Computed values

Task: estimate the DFT-PBEsol result for a hexagonal titanium(II) selenide(10-10) slab in P63/mmc, #194 (film thickness 8.7 Å).
Answer: electronic DOS in a window of about ±0.2 eV centered on the Fermi energy 1.185 states/eV per atom

Q: What does DFT-PBEsol give for a free-standing 2D crystal of B6C3Se2S?
A: The average nearest-neighbor distance is 1.722 Å, the vertical distance between the top and bottom atoms is 2.833 Å, the lattice parameter along the a axis is 5.036 Å, the mean separation ⟨d⟩ between selenium and its 3 closest neighbors is 2.014 Å and the mean separation ⟨d⟩ between sulfur and its 3 closest neighbors is 1.850 Å.

Task: estimate the PBEsol+D3(BJ) result for orthorhombic LiNaO in Pnma, #62 (remark: doubtful: it includes the strain energy of another functional's geometry).
Answer: formation energy -1.6 eV per atom

Task: estimate the mBJ result for cubic ordered AlSb0.25P0.75 in P-43m, #215.
Answer: computed largest energy gap near the Fermi level 1.253 eV and computed E_LUMO − E_HOMO 1.253 eV

Q: What does DFT-r2SCAN give for a Ti substitutional on Cr (Ti_Cr) in rhombohedral chromium trifluoride in R-3c, #167 (1/8 substitution) (remark: doubtful)?
A: The energy of substitution is -2.4 eV.

Q: What does DFT-PBEsol give for BaSrTiSnO6 in Pmmm?
A: The reciprocal of the direction-averaged inverse hole effective mass is 1.103 m0.

Task: estimate the PW91 result for neutral S on the Cd site (S_Cd) (site 1 of 2) in monoclinic ordered Cd0.4Zn0.6S in Cm, #8 (30-atom supercell, elemental reference states) (remark: doubtful: it includes the strain energy of another functional's geometry).
Answer: energy of formation 3.1 eV

Task: estimate the DFT-r2SCAN result for ZrScBC2 in Cmcm.
Answer: electronic DOS in a window of about ±0.4 eV centered on the Fermi energy 0.204 states/eV per atom and mixing enthalpy with respect to I4/mmm Sc2BC2 and I4/mmm Zr2BC2 -29.63 meV per atom